Computed values

| Formula | Space group | Theory | Formation energy from the elements [eV atom⁻¹] |
|---|---|---|---|
| AgCuAlIn3 | I2_12_12_1, no. 24 | DFT-r2SCAN | 0.0 |
| Pd2CuIn | P4/mmm, no. 123 | PET-OMat-S (machine-learned potential) | -0.4 |
| Ba2AlBiO6 | Fm-3m | rMS-RPBEl | -2.1 |
| Mg2CdZnTe4 | P-4m2, no. 115 | TM | -0.6 |
| Ti3Zn | Pm-3n | DFT-r2SCAN | -0.1 |
| Pd2Cd3 | P-3m1, no. 164 | PET-OMat-S (machine-learned potential) | -0.3 |
| Au4Ca4BiSb3 | P-43m | PET-MAD-S 1.6 (machine-learned potential) | -0.9 |
| Na3ZnF6 | C2/m | DFT-r2SCAN | -2.5 |
| Cs2SeCl4Br2 | I4/mmm, no. 139 | DFT-PBEsol | -1.2 |
| Ba2N2Cl | C2/c | DFT-PBEsol | -1.4 |
| MgH4O2I2 | C2/m | SevenNet-l3i5 (machine-learned potential) | -1.1 |
| BaGe3Si | I4mm, no. 107 | DFT-PBEsol | -0.3 |